With optB88-vdW//rev-vdW-DF2, we obtain for the reaction CH3CH(CH3)OH* → CH3CH(CH3)O* + H* on Ir(111) precovered with 1.9 hfac per nm² (1.61 nm² cell, hfac: hexafluoroacetylacetonate) (remark: the same calculation in rev-vdW-DF2 missed its lab check on clean surfaces' barriers; the clean surface's cell may differ in width) a transition-state destabilization relative to the clean surface, both energies referenced to the gas (positive = less stable) of -0.10 eV.
Calculations on the decomposition of N₂H₄* to NH₂NH* + H* over Rh(111) in the presence of coadsorbed cyclopentadienyl (Cp) at 1.9 nm⁻² (lateral cell area: 1.57 nm²) with optB88-vdW//rev-vdW-DF2 (remark: the same calculation in rev-vdW-DF2 missed its lab check on clean surfaces' barriers; the clean surface's cell may differ in width) yield a transition-state destabilization relative to the clean surface, both energies referenced to the gas (positive = less stable) of 0.30 eV.
Calculations on SiH(CH₃)₃(ads) → SiH(CH₃)₂(ads) + CH₃(ads) on Ru(0001) at an acac precoverage of 2.5 nm⁻² (1.59 nm² cell, acac: acetylacetonate) with rev-vdW-DF2 (remark: this method missed its lab check on clean surfaces' barriers; the saddle has no imaginary mode on a rigid slab; DFT didn't follow the whole path; an earlier saddle may be higher; the clean surface's cell may differ in width) yield a transition-state destabilization relative to the clean surface, both energies referenced to the gas (positive = less stable) of -0.04 eV.
Calculations on the reaction Mo(CH2CHCHCH2)3* → Mo(CH2CHCHCH2)2(CH2CHCCH2)* + H* on Mo(110) precovered with 1.7 CH2CHCHCH2 per nm² (1.75 nm² cell) with r2SCAN+rVV10//rev-vdW-DF2 (remark: the same calculation in rev-vdW-DF2 missed its lab check on clean surfaces' barriers; the clean surface was searched harder than the layer) yield a transition-state destabilization relative to the clean surface, both energies referenced to the gas (positive = less stable) of 2.72 eV.